Simulation summary

[DFT (PBEsol)] rutile polymorph of TiO₂, (001) epi film at 25% of full lattice-matching strain to RuO₂, sp. gr. P42/mnm, ideal rutile coordinates with a ≤ b (remark: the same calculation in r2SCAN+rVV10 missed its lab check; r2SCAN+rVV10 missed a lab check of how strain shifts anatase's soft mode; undoped rutile TiO2 comes out much too soft): soft-mode frequency along a = 103 cm-1, soft-mode frequency along b = 103 cm-1, soft-mode frequency along c = 77 cm-1, soft-mode share of the ionic permittivity along a = 0.99, soft-mode share of the ionic permittivity along b = 0.99, soft-mode share of the ionic permittivity along c = 1
[r2SCAN+rVV10] Ruddlesden–Popper (RP) compound Ba₂ZrO₄, I4/mmm, zero stress, ideal RP cell axes, a ≤ b (remark: this method missed its lab check; functionals give different space groups): soft-mode frequency along a = 107 cm-1, soft-mode frequency along b = 107 cm-1, soft-mode frequency along c = 160 cm-1, soft-mode share of the ionic permittivity along a = 0.68, soft-mode share of the ionic permittivity along b = 0.68, soft-mode share of the ionic permittivity along c = 0.44
[DFT-LDA] rutile polymorph of TiO₂, (001) epi film at 50% of full lattice-matching strain to MoO₂, sp. gr. I4̄, ideal rutile coordinates with a ≤ b (remark: the same calculation in r2SCAN+rVV10 missed its lab check; r2SCAN+rVV10 missed a lab check of how strain shifts anatase's soft mode; undoped rutile TiO2 comes out much too soft): soft-mode frequency along a = 116 cm-1, soft-mode frequency along b = 116 cm-1, soft-mode frequency along c = 130 cm-1, soft-mode share of the ionic permittivity along a = 0.42, soft-mode share of the ionic permittivity along b = 0.42, soft-mode share of the ionic permittivity along c = 0.95
[r2SCAN+rVV10] anatase TiO2 with 4 Y for Ti and 2 O vacancies in 8 formula units, lowest arrangement found, stress-free, space group C2/c, the ideal anatase cell's axes a ≤ b (remark: this method missed its lab check; the anatase cell is probably only metastable; the anatase cell is partly reconstructed): soft-mode frequency along a = 319 cm-1, soft-mode frequency along b = 124 cm-1, soft-mode frequency along c = 116 cm-1, soft-mode share of the ionic permittivity along a = 0.28, soft-mode share of the ionic permittivity along b = 0.25, soft-mode share of the ionic permittivity along c = 0.13
[DFT-LDA] Ti-site-substituted CaTiO₃ in the perovskite structure (1 Sn per 8 f.u.), stress-free, space group P1, pseudocubic axes a ≤ b ≤ c (remark: the same calculation in r2SCAN+rVV10 missed its lab check; functionals disagree on how polar it is): soft-mode frequency along a = 57 cm-1, soft-mode frequency along b = 22 cm-1, soft-mode frequency along c = 22 cm-1, soft-mode share of the ionic permittivity along a = 0.25, soft-mode share of the ionic permittivity along b = 0.57, soft-mode share of the ionic permittivity along c = 0.88
[DFT (PBEsol)] rutile polymorph of TiO₂, (111) film strained 25% of the way to the lattice of SnO2, space group C2, the ideal rutile cell's axes a ≤ b (remark: the same calculation in r2SCAN+rVV10 missed its lab check; its symmetry isn't settled; r2SCAN+rVV10 missed a lab check of how strain shifts anatase's soft mode; undoped rutile TiO2 comes out much too soft): soft-mode frequency along a = 67 cm-1, soft-mode frequency along b = 67 cm-1, soft-mode frequency along c = 67 cm-1, soft-mode share of the ionic permittivity along a = 0.26, soft-mode share of the ionic permittivity along b = 0.26, soft-mode share of the ionic permittivity along c = 0.69
[DFT-LDA] rutile polymorph of TiO₂, (100) film at +1% biaxial strain, space group Pnnm, the ideal rutile cell's axes (remark: the same calculation in r2SCAN+rVV10 missed its lab check; functionals disagree on whether it's polar; r2SCAN+rVV10 missed a lab check of how strain shifts anatase's soft mode; undoped rutile TiO2 comes out much too soft): soft-mode frequency along a = 123 cm-1, soft-mode frequency along b = 103 cm-1, soft-mode frequency along c = 85 cm-1, soft-mode share of the ionic permittivity along a = 0.98, soft-mode share of the ionic permittivity along b = 0.99, soft-mode share of the ionic permittivity along c = 1
[DFT (PBEsol)] rutile TiO2 with 2 Y for Ti and 1 O vacancy in 8 formula units, lowest arrangement found, (110) film clamped to the lattice of IrO2, space group Cm, the ideal rutile cell's axes a ≤ b (remark: the same calculation in r2SCAN+rVV10 missed its lab check; the rutile cell is partly reconstructed; functionals disagree on how polar it is; for one orientation of the dopants; the cell is polar, so this may be a frozen ferroelectric's response; r2SCAN+rVV10 missed a lab check of how strain shifts anatase's soft mode; undoped rutile TiO2 comes out much too soft): soft-mode frequency along a = 133 cm-1, soft-mode frequency along b = 125 cm-1, soft-mode frequency along c = 53 cm-1, soft-mode share of the ionic permittivity along a = 0.20, soft-mode share of the ionic permittivity along b = 0.11, soft-mode share of the ionic permittivity along c = 0.63